Within r²SCAN+rVV10, tetragonal BaMnPF in P4/nmm, No. 129 is found to have a bulk modulus B of 60 GPa. orthorhombic YFe6Ga6 in Immm, No. 71 was studied in DFT (r2SCAN), where its bulk modulus B equals 124 GPa. rhombohedral ordered HgTe0.8Se0.2 in R3m, No. 160 was studied in DFT (r2SCAN), where its bulk modulus B equals 41 GPa. Within r²SCAN+U, triclinic SnVO4 in P-1, No. 2 is found to have a bulk modulus B of 211 GPa.